First-principles data

PET-MAD-S 1.6 (machine-learned potential) gives a substitutional Pb impurity at the Ge site in Pd₆Ge₂As (P31m) (on 1 of 12 sublattice sites) a ΔE_sub of 0.86 eV.

r²SCAN predicts that a substitutional Ga impurity at the In site in La₂InGe₂ (P4/mbm) (on 1 of 6 sublattice sites) has a ΔE_sub of 0.32 eV.

r²SCAN gives a substitutional Cu impurity at the Nb site in A15 triniobium aluminide (on 1 of 24 sublattice sites) a ΔE_sub of 0.28 eV.

GGA-PBEsol gives a substitutional Sc impurity at the Nb site in Hf₂NbC₃ (P-3m1) (on 1 of 4 sublattice sites) a ΔE_sub of -0.18 eV.

rVV10 gives a substitutional Ge impurity at the C site (site 3 of 8) in Ti₃Si₅C₈ (Pm) (on 1 of 16 sublattice sites) (remark: doubtful: it includes the strain energy of another functional's geometry) a ΔE_sub of 3.45 eV.

r2SCAN+SOC predicts that a substitutional Sb impurity at the Ti site in titanium monosulphide (P6₃/mmc) (on 1 of 18 sublattice sites) has a ΔE_sub of 5.50 eV.

HSE06 predicts that a substitutional N impurity at the C site (site 1 of 4) in disilicon carbide (Cm) (on 1 of 12 sublattice sites) (remark: doubtful: it includes the strain energy of another functional's geometry) has a ΔE_sub of 0.77 eV.

MS0 gives Cd substituting for In in Mg7In2Ga2 (C2/m) (1 in 6) (remark: doubtful: it includes the strain energy of another functional's geometry) a ΔE_sub of -0.01 eV.

MACE-MPA-0 (machine-learned potential) predicts that a substitutional Hf impurity at the Zr site in Zr₄PtGa (I422) (on 1 of 16 sublattice sites) has a ΔE_sub of 0.05 eV.

GGA-PBEsol predicts that a substitutional Sb impurity at the Ge site (site 4 of 6) in SnGe₁₁ (C2) (on 1 of 22 sublattice sites) has a ΔE_sub of 0.29 eV.

PET-OMat-S (machine-learned potential) gives a substitutional Pb impurity at the Y site in M'-type yttrium orthotantalate (on 1 of 4 sublattice sites) a ΔE_sub of 7.55 eV.

r²SCAN predicts that Pb substituting for Sn in Ru4Zn2SnGe (P4/mmm) (1 in 4) has a ΔE_sub of 1.51 eV.

MACE-MPA-0 (machine-learned potential) predicts that a substitutional O impurity at the N site (site 3 of 4) in Hf₇ZrN₈ (P-1) (on 1 of 16 sublattice sites) has a ΔE_sub of -1.19 eV.

vdW-DF2 predicts that a substitutional Au impurity at the Cu site (site 5 of 5) in NiCu₈Al₃ (C2) (on 1 of 32 sublattice sites) (remark: doubtful: it includes the strain energy of another functional's geometry) has a ΔE_sub of 0.24 eV.

HSE06 predicts that a substitutional Sb impurity at the Sn site in Mg₂CoSn (P6₃/mmc) (on 1 of 8 sublattice sites) (remark: doubtful: it includes the strain energy of another functional's geometry) has a ΔE_sub of -0.68 eV.

r²SCAN predicts that Ge substituting for Al (site 1 of 2) in RhNiAl2 (P4/mmm) (1 in 12) has a ΔE_sub of 1.57 eV.

LAK predicts that a substitutional vanadium impurity at the Ti site in half-Heusler TiPtGe (F-43m) (on 1 of 8 sublattice sites) (remark: doubtful: it includes the strain energy of another functional's geometry) has a ΔE_sub of 1.59 eV.

optPBE-vdW gives Au substituting for Cu in stannite Cu2HgSnSe4 (I-42m) (1 in 8) (remark: doubtful: it includes the strain energy of another functional's geometry) a ΔE_sub of 0.68 eV.

BEEF-vdW gives a substitutional Zn impurity at the Ga site (site 2 of 3) in La₂NiGa₈ (Cmmm) (on 1 of 24 sublattice sites) (remark: doubtful: it includes the strain energy of another functional's geometry) a ΔE_sub of 0.24 eV.

r2SCAN+SOC predicts that a substitutional Si impurity at the As site in Pd₇CuAs₂ (I4/mmm) (on 1 of 6 sublattice sites) (remark: doubtful: it includes the strain energy of another functional's geometry) has a ΔE_sub of -0.87 eV.

r²SCAN predicts that a substitutional Cl impurity at the S site in Y₄PSe₂S (P2/m) (on 1 of 4 sublattice sites) has a ΔE_sub of 1.82 eV.

GGA-PBEsol predicts that a substitutional As impurity at the Sb site (site 1 of 2) in In₅AlP₄Sb₂ (P3m1) (on 1 of 6 sublattice sites) has a ΔE_sub of -0.55 eV.

r2SCAN+rVV10 predicts that a substitutional Pb impurity at the Bi site in CsBiO₂ (C2/c) (on 1 of 8 sublattice sites) has a ΔE_sub of 1.30 eV.

r2SCAN+rVV10 predicts that Au substituting for Ni in hcp Ni (P63/mmc) (1 in 36) has a ΔE_sub of 0.72 eV.